Simulation summary

Q: What does r2SCAN ΔSCF on r2SCAN+rVV10 geometries give for a surface O atom (bonded to 2 Hf, and to Si of the adsorbate; level with the adsorbate-free surface's top heavy atom) beside intact adsorbed SiH3(NiPr2) on bare monoclinic HfO2(-111) (coverage 0.76 per nm²) (remark: its lab check passed, but had no case like this; at best metastable, as a reacted form is lower)?
A: The O 1s binding energy (referenced to the vacuum level of the adsorbate-free surface, calibrated to one measured line) is 535.20 eV, the O 1s binding energy shift relative to the substrate peak is -0.29 eV, the initial-state component of the O 1s binding energy shift with respect to the substrate line is -0.62 eV and the ΔBE_final(O 1s) vs. substrate peak is 0.33 eV.

Q: What does HSE06 ΔSCF on r2SCAN+rVV10 geometries give for a surface O atom (bonded to Ga, and to Cl of the adsorbate; 0.3 Å above the adsorbate-free surface's top heavy atom) beside reacted Cl2 (split into Cl (on O) and Cl (on Ga)) on clean (010) surface of β-Ga<sub>2</sub>O<sub>3</sub> (adsorbed at a surface density of 0.73 × 10¹⁴ per cm²) (remark: its lab check passed, but had no case like this; the surface is metastable, as it has a lower form; other products may be lower; less sure, as electrons probably drifted into a level that the hole pulls down)?
A: The O 1s binding energy (referenced to the vacuum level of the adsorbate-free surface, calibrated to one measured line) is 538.93 eV and the O 1s binding energy shift relative to the substrate peak is 2.64 eV.

Q: What does r2SCAN ΔSCF on r2SCAN+rVV10 geometries give for an O atom (in C2H5O; bonded to C, and to Zr of the surface; accepting an H bond from O) of reacted EtOH (split into C2H5O (on Zr) and H (on O)) on bare (001) surface of monoclinic ZrO<sub>2</sub> (adsorbed at a surface density of 0.93 × 10¹⁴ per cm²) (remark: its lab check passed, but had no case like this; the surface is metastable, as it has a lower form; other products may be lower)?
A: The O 1s binding energy (referenced to the vacuum level of the adsorbate-free surface, calibrated to one measured line) is 536.58 eV, the O 1s binding energy shift relative to the substrate peak is 0.90 eV, the initial-state component of the O 1s binding energy shift with respect to the substrate line is 0.16 eV and the ΔBE_final(O 1s) vs. substrate peak is 0.74 eV.

Q: What does HSE06 ΔSCF on r2SCAN+rVV10 geometries give for a surface O atom (bonded to H and 2 Al, and to Al of the adsorbate; donating 2 H bonds to O; 0.1 Å above the adsorbate-free surface's top heavy atom) beside the adsorbed product of the step O-AlEt2* + O3 → O-AlEt(CH2CH2-OOOH)* (earlier: AlEt3 monomer binds at O-H and loses Et as C2H6) on hydroxylated alpha-phase Al<sub>2</sub>O<sub>3</sub> (0001) with 15.3 × 10¹⁴ bridging OH groups per cm² (adsorbed at a surface density of 0.73 × 10¹⁴ per cm²) (remark: its lab check passed, but had no case like this; the product may have lower forms)?
A: The O 1s binding energy (referenced to the vacuum level of the adsorbate-free surface, calibrated to one measured line) is 535.80 eV and the O 1s binding energy shift relative to the substrate peak is 1.64 eV.

Q: What does HSE06 ΔSCF on r2SCAN+rVV10 geometries give for an O atom (in C6H15O6Si; bonded to 2 O) of the adsorbed product of the step O-Si(OEt)3* + O3 → O-Si(OEt)2(OCHMe-OOOH)* (earlier: Si(OEt)4 binds at O-H and loses OEt as EtOH) on α-cristobalite SiO<sub>2</sub>(101) surface with 4.9 single silanol groups per nm² (adsorbed at a surface density of 0.61 × 10¹⁴ per cm²) (remark: its lab check passed, but had no case like this; the product may have lower forms; less sure, as electrons probably drifted into a level that the hole pulls down)?
A: The O 1s binding energy (referenced to the vacuum level of the adsorbate-free surface, calibrated to one measured line) is 541.15 eV and the O 1s binding energy shift relative to the substrate peak is 3.20 eV.

Task: estimate the HSE06 ΔSCF on r2SCAN+rVV10 geometries result for an O atom (in C6H18N3O3Ti; bonded to O and C, and to Ti of the surface) of the adsorbed product of the step O-Ti(NMe2)3* + O3 → O-Ti(NMe2)2(NMeCH2-OOOH)* (earlier: Ti(NMe2)4 binds at O-H and loses NMe2 as HNMe2) on hydroxylated anatase TiO<sub>2</sub>(001) slab with 4.7 terminally bound OH per nm² of surface (adsorbed at a surface density of 0.78 × 10¹⁴ per cm²) (remark: its lab check passed, but had no case like this; the real surface's full reconstruction is left out; the product may have lower forms; less sure, as electrons probably drifted into a level that the hole pulls down).
Answer: O 1s binding energy (referenced to the vacuum level of the adsorbate-free surface, calibrated to one measured line) 538.87 eV and O 1s binding energy shift relative to the substrate peak 3.11 eV